Calculations on Mg1 Pt2 Sb2 Zr1 (#115) with LAK yield a band gap calculated with the LAK functional of 0.39 eV.